DFT results

At the HSE06@PBE level, scheelite SrWO4 in I41/a shows a calculated Eg (direct) of 6.252 eV.

According to HSE06@PBE, BaZrO2Se in P4/mmm (at 10 GPa) has a calculated Eg (direct) of 3.136 eV.

According to B3LYP, InAlAsSb in R3m has a calculated Eg (direct) of 0.846 eV.

At the HSE03 level, SnC in P63mc (+1.5% uniaxial strain along [1-100]) shows a calculated Eg (direct) of 1.493 eV.

According to HSE06@PBE, Al3As2Sb in Cm has a calculated Eg (direct) of 1.703 eV.

At the HSE06@PBE level, BaCdC2O6 in R-3m (on the lattice of BaMgC2O6) shows a calculated Eg (direct) of 5.357 eV.

According to HSE06@PBE, Li7TaO6 in R3 has a calculated Eg (direct) of 6.651 eV.

At the HSE06@PBE level, PbHgS2 in P3m1 shows a calculated Eg (direct) of 1.679 eV.

At the PBEsol level, cubic Rb2Se (+2.4% biaxial strain in the (110) plane, other dimensions held) shows a calculated Eg (direct) of 1.848 eV.

According to HSE06, a two-dimensional crystal of ordered Mg0.5Cd0.5Cl2 (+4% uniaxial strain in its plane, at right angles to a shortest lattice vector) has a calculated Eg (direct) of 5.761 eV.

According to GLLB-SC, CaZrO3 in Pnma has a calculated Eg (direct) of 7.312 eV.

According to HSE06@PBE, NaAgO2 in C2/m has a calculated Eg (direct) of 2.694 eV.